intermetallic Co4NiCu2 (R3m), (11-20) face, slab thickness = 3.7 Å
functional: PBEsol
vacuum work function: 4.57 eV

intermetallic Ag2Cu7 (C2/m), (100) face, slab thickness = 20.8 Å
functional: PBEsol
vacuum work function: 4.53 eV

tantalum gallium carbide (Ta4Ga2C), (100) thin film, with a thickness of about 7 Å, orientation given in the ordered crystal's own axes
functional: LDA
vacuum work function: 4.65 eV

intermetallic Ag7Cu3 (P4/mmm), (101) face, slab thickness = 8.4 Å
functional: SOGGA
vacuum work function: 4.30 eV

RuAsSe (P2_1/c), (001) face, slab thickness = 14.1 Å
functional: PBEsol
remark: doubtful
vacuum work function: 4.89 eV

intermetallic CoPt2Ni4, (100) thin film, ≈8-Å-thick layer with the outermost Pt substituted by Au, indices in the ordered crystal's lattice basis
functional: HSE06
remark: doubtful
vacuum work function: 4.56 eV

scandium hafnium titanium antimonide (ScHfTi2Sb2) (I4mm), (100) face, slab thickness = 3.9 Å
functional: r²SCAN
vacuum work function: 3.65 eV

scandium aluminum nitride (Sc2AlN3), (100) thin film, t_film ≈ 11 Å, surface ∥ parent {211}_cubic, outermost Sc → Y
functional: HSE12+SOC
remark: doubtful: this k-mesh is coarse for a metal
vacuum work function: 2.82 eV

vanadium molybdenum sulfide (V2MoS6) (C2/m), 2D sheet, 2L
functional: rVV10
vacuum work function: 5.83 eV

rhodium cobalt selenide (Rh2CoSe6), (100) thin film, with a thickness of about 9 Å, orientation given in the ordered crystal's own axes
functional: rMS-RPBEl
vacuum work function: 4.80 eV

calcium gold antimonide (Ca6AuSb2) (P-62m), (10-10) face, slab thickness = 21.3 Å
functional: HSE06
remark: doubtful
vacuum work function: 2.72 eV

Ag5Se2S (Imm2), (100) face, slab thickness = 10.9 Å
functional: r²SCAN
remark: doubtful: the cells may differ in a second way, such as a distortion that only some of them made, so their differences needn't come from the stated change
vacuum work function: 5.45 eV